Simulation summary

Compound; Symmetry; System; Method; Result
Pt3S4Te2; C2/m; Bi substituting for Te, 1 in 6; r2SCAN+D3(BJ); theoretical energy gap between occupied and unoccupied states 0.000 eV
CuAuO2; P63/mmc; (10-10) surface, 5.2 Å film; DFT-r2SCAN; "⟨dNN⟩ 1.925 Å; film thickness (nucleus to nucleus) 4.022 Å; shortest interatomic contact 1.898 Å"
hexagonal CuCo3; P-6m2; -; DFT-r2SCAN; volume 11 Å^3/atom
tetragonal Ru2La2GeSi; P4mm; -; MVS; DOS within ~0.4 eV of EF 0.672 states/eV per atom